Computed values

Pb2HfSnO6 (space group Imm2, orthorhombic) by TASK => CBM effective mass 0.44 m0
Sr6SnS8 (space group Fm-3m, cubic) by HSE06 => CBM effective mass 0.39 m0
LaRuBiO6 (space group P312, trigonal) by OFR2 (remark: doubtful) => CBM effective mass 1.16 m0
MgBeSe2 (space group Cm, monoclinic) by mBEEF (remark: doubtful) => CBM effective mass 0.48 m0
SnGeSi2O8 (space group Immm, orthorhombic) by HSE06 => CBM effective mass 0.33 m0
InGa4P5 (space group I-4, tetragonal) by PBEsol (remark: doubtful) => CBM effective mass 0.10 m0
MgBi2Te4 (space group R-3m, rhombohedral) by optB86b-vdW => CBM effective mass 0.12 m0
InSbS3 (space group C2/m, monoclinic) by LDA => CBM effective mass 0.45 m0